Computed values

Crystal  Symmetry  Theory  Result
ordered Zr$_{0.5}$Ti$_{2.5}$N$_{2}$  No. 12  r²SCAN  interband contribution to ε$_{2}$ at 3 eV 12; interband contribution to ε$_{2}$ at 5 eV 7.8
CaPtAu  Imma  r²SCAN  volume 20 Å³ per atom